Calculated properties

optB88-vdW predicts that ZnSn3O4 (space group P4mm) has an E$_{form}$ of -1.5 eV/atom. GGA-PBEsol predicts that monoclinic Mn$_2$OS (space group P2$_1$/m, no. 11) (-1.6% (100) biaxial strain) has an a of 5.699 Å, a cell length b of 3.207 Å, a c lattice constant of 6.197 Å, a density ρ of 5.067 g/cm3, a mean nearest-neighbour (NN) spacing of 2.155 Å and a distance from oxygen to the closest atom in its first coordination shell of 2.041 Å. GGA-PBE predicts that Ni4SiGe3 (space group Pm) (+1% biaxial strain in the (100) plane) has a volume of 14 Å³/atom. GGA-PBE gives body-centered cubic elemental silver an electronic DOS in a window of about ±0.2 eV centered on the Fermi energy of 0.289 states/eV per atom and an avg. Fermi velocity v$_F$ of 13.62 10⁵ m/s. r2SCAN meta-GGA predicts that BaPbZrHfO6 (space group Pmm2) (on the lattice of BaPbZrTiO6) has a conduction-band effective mass of 0.58 m₀. GGA-PBE gives hexagonal close-packed rhenium (+1.6% [1-100] uniaxial strain) (remark: doubtful) an avg. Fermi velocity v$_F$ of 4.725 10⁵ m/s. r2SCAN meta-GGA predicts that hexagonal La$_5$Sn$_3$ (space group P6$_3$/mcm, no. 193) (at the lattice parameters of Th$_5$Sn$_3$) has a mean nearest-neighbour (NN) spacing of 3.227 Å and a La-site bond distance averaged over the first neighbor shell of 3.349 Å. GGA-PBEsol predicts that orthorhombic molybdenum tetraboride (space group Immm, no. 71) has an E$_{form}$ of -0.2 eV/atom. r2SCAN meta-GGA predicts that hexagonal MnNi$_2$Sb (space group P6$_3$/mmc, no. 194) has a total magnetic moment per atom of 1.1 μ_B/atom. As measured, MnNi2Sb (L2_1, Fm-3m) has a saturation moment per atom of 0.88 μB. r2SCAN+D4 gives orthorhombic LiSbF$_2$Br$_2$ (space group Pmn2$_1$, no. 31) a calculated band-gap energy of 3.1 eV. DFT-LDA gives orthorhombic MnFe$_2$Pt$_2$Ni$_7$ (space group Pmmm, no. 47) (remark: doubtful: it includes the strain energy of another functional's geometry) an E$_{form}$ of -0.1 eV/atom. LAK gives magnesia (+3% (111) biaxial strain) an E(ε) − E(0) of 19.58 meV/atom and a mean in-plane normal stress in the tension-positive convention of 11.45 GPa. GGA-PBEsol gives cubic Ti$_3$CoSi$_8$ (space group Pm-3m, no. 221) a density ρ of 3.671 g/cm3, a mean nearest-neighbour (NN) spacing of 2.320 Å, an a of 5.782 Å and a ⟨d$_{NN}$⟩ (Ti site, 8-fold coordination) of 2.610 Å. rigid-ion Morse (force field) predicts that rhombohedral scandium aluminate (space group R32, no. 155) (+1.5% [0001] uniaxial strain, lateral dimensions fixed) has an E(ε) − E(0) of 2.614 meV/atom and a σ (uniaxial, tension positive) of 5.501 GPa. PET-OMat-S (machine-learned potential) gives trigonal AuCuSnBi (space group P3m1, no. 156) a lowest zone-center optical phonon frequency (negative if imaginary) of 61.36 1/cm. r2SCAN meta-GGA predicts that orthorhombic Rb$_2$FeGe$_2$O$_6$ (space group C222$_1$, no. 20) has a total magnetic moment per atom of 0.4 μ_B/atom. PBE+U gives trigonal ordered Cd$_{0.5}$Zn$_{3.5}$CoO$_5$ (space group P3m1, no. 156) an E$_{form}$ of -1.6 eV/atom. GFN1-xTB (tight binding) predicts that monoclinic Ga$_6$AlSb$_2$As$_5$ (space group Cm, no. 8) has a θ$_D$ from the mean sound velocity of 261.1 K. SCAN gives hexagonal TaWN$_2$ (space group P-6m2, no. 187) an electronic DOS in a window of about ±0.2 eV centered on the Fermi energy of 0.392 states/eV per atom and an avg. Fermi velocity v$_F$ of 5.808 10⁵ m/s. DFT-LDA predicts that tetragonal PtZnAl$_4$ (space group I422, no. 97) (-1.6% [001] uniaxial strain) has an a of 6.152 Å, a c lattice constant of 4.887 Å, a density ρ of 6.614 g/cm3, a mean nearest-neighbour (NN) spacing of 2.571 Å, a distance from zinc to the closest atom in its first coordination shell of 2.444 Å and a distance from Zn to its farthest first-shell neighbor of 2.635 Å. GGA-PBEsol predicts that tetragonal Ag$_2$PbGeS$_4$ (space group I-4, no. 82) has a volume of 24 Å³/atom. GGA-PBEsol predicts that trigonal TaWMo$_2$N$_4$ (space group P3m1, no. 156) has a volume of 10 Å³/atom. SevenNet-l3i5+D3(BJ) (machine-learned potential) gives monoclinic TaNbO$_5$ (space group C2/m, no. 12) (-1.2% [010] uniaxial strain) a volume of 14 Å³/atom. rev-vdW-DF2 gives trigonal MoSeTe (space group P-3m1, no. 164) a conduction-band effective mass of 0.58 m₀.